With PBEsol on HSE06 geometries, we obtain for F on O's site next to Y on Hf's site in HfO2 in Pca21 (charge +1, spin 1/2, on the O site with 3 Hf at a mean 2.10 Å, about C1 symmetry, nucleus: Hf with 7 O at 2.09 to 2.23 Å, 2.12 Å from the atom with the most spin) (remark: the electron may be partly the host's own) a spin-up minus spin-down electron count in the atom's Voronoi cell of -0.008 electrons.